Calculated properties

Task: estimate the HSE result for a near-interface O vacancy with added NH, for a-La2O3 on a-SiO2 (1.8 Å into the amorphous La2O3 from interface 1) (remark: one site in one model; the passivant doesn't stay bonded at the defect; its depth differs with its charge).
Answer: net spin magnetic moment in charge state -2 0.00 Bohr magnetons

Q: What does HSE give for near-interfacial V_O defect with one S atom added, a-HfO2 on a-Al2O3 (0.1 Å into the amorphous Al2O3 from interface 1) (remark: one site in one model; the passivant doesn't stay bonded at the defect; its depth differs with its charge)?
A: The net spin magnetic moment in charge state +4 is 0.00 Bohr magnetons, the d_min of the S atom (bond to O, q = +4) is 1.559 angstrom and the IAO charge on the sulfur atom (q = +4) is 0.92 e.

Task: estimate the HSE result for substitutional Zr on the Pt site in freestanding 1T-PtSe2 monolayer (remark: such sites, shapes and spins missed their lab check).
Answer: M_tot (spin only, q = -1) 1 Bohr magnetons, nearest-neighbor Zr–Se distance in charge state -1 2.55 angstrom and Bader charge of the Zr atom in charge state -1 2.05 e

Task: estimate the HSE result for an In vacancy near the interface of Al2O3 on In-terminated InP(001) (9.4 Å into the InP from interface 2, the lower cation-terminated (001) face of InP against Al2O3, at a site bonded to 4 P) (remark: one site in one model).
Answer: net spin magnetic moment in charge state -3 0.00 Bohr magnetons and shortest P···P separation across the vacancy, charge state -3 3.67 angstrom

Q: What does HSE give for an As vacancy near the Al2O3/cation-terminated In0.5Ga0.5As(001) interface (4.9 Å into the In0.5Ga0.5As from interface 1, the upper cation-terminated (001) face of In0.5Ga0.5As against Al2O3, at a site bonded to 2 Ga + 2 In) (remark: one site in one model)?
A: The net spin magnetic moment in charge state 0 is 1 Bohr magnetons, the shortest In···In separation across the vacancy, charge state 0 is 3.06 angstrom and the largest Hirshfeld-projected spin on any one atom, an Ga atom, charge state 0 is 0.33 Bohr magnetons.

Q: What does HSE give for N on O's site with added H near the interface of amorphous Al2O3 on amorphous InGaZnO4 (0.2 Å into the amorphous InGaZnO4 from interface 1) (remark: one site in one model; the passivant doesn't stay bonded at the defect; its depth differs with its charge)?
A: The net spin magnetic moment in charge state +6 is 0.00 Bohr magnetons.

Q: What does HSE give for La substituting for Al near the a-Al2O3/a-InGa3Zn2O8 interface (0.4 Å into the amorphous InGa3Zn2O8 from interface 1, at a site bonded to 5 O) (remark: one site in one model)?
A: The net spin magnetic moment in charge state 0 is 0.00 Bohr magnetons, the d_min of the La atom (bond to O, q = 0) is 2.258 angstrom and the IAO charge on the lanthanum atom (q = 0) is 1.12 e.

Q: What does HSE give for an O vacancy near the interface of amorphous La2O3 on amorphous HfO2 (1.3 Å into the amorphous HfO2 from interface 1, at a site bonded to 3 Hf + 1 La) (remark: one site in one model)?
A: The net spin magnetic moment in charge state -2 is 0.00 Bohr magnetons and the shortest Hf···Hf separation across the vacancy, charge state -2 is 3.20 angstrom.

Q: What does HSE give for Cl_i point defect near the interface of a-HfO2 on a-In3GaZn2O8 (0.3 Å into the amorphous In3GaZn2O8 from interface 2, bonded to 1 O + 1 Zn at charge +1, bonded to 2 Hf + 1 Zn at charge -1) (remark: one site in one model)?
A: The net spin magnetic moment in charge state 0 is 1 Bohr magnetons, the d_min of the Cl atom (bond to Hf, q = 0) is 2.581 angstrom, the IAO charge on the chlorine atom (q = 0) is -0.19 e and the largest Hirshfeld-projected spin on any one atom, an O atom, charge state 0 is 0.55 Bohr magnetons.

Q: What does HSE give for O_i near the interfaces of Hf0.5Zr0.5O2 with a SiO2 interlayer on Si(001) (0.6 Å into the Si from interface 1, the upper (001) face of Si against SiO2, bonded to 2 Si at charge 0) (remark: one site in one model; the defect moves or rebonds away from this site)?
A: The net spin magnetic moment in charge state 0 is 0.00 Bohr magnetons, the d_min of the O atom (bond to Si, q = 0) is 1.610 angstrom and the IAO charge on the oxygen atom (q = 0) is -0.91 e.

Q: What does HSE give for C on Si's site near the interface of SiO2 on 4H-SiC(1-100) (0.3 Å into the amorphous SiO2 from interface 1, at a site bonded to 1 C + 3 O) (remark: one site in one model)?
A: The net spin magnetic moment in charge state 0 is 0.00 Bohr magnetons, the d_min of the C atom (bond to O, q = 0) is 1.380 angstrom and the IAO charge on the carbon atom (q = 0) is 0.62 e.

Task: estimate the HSE result for an As vacancy with added O near the interface of Al2O3 on Ga-terminated GaAs(001) (1.7 Å into the GaAs from interface 1, the upper cation-terminated (001) face of GaAs against Al2O3) (remark: one site in one model).
Answer: net spin magnetic moment in charge state +1 0.00 Bohr magnetons, d_min of the O atom (bond to Ga, q = +1) 1.832 angstrom and IAO charge on the oxygen atom (q = +1) -0.81 e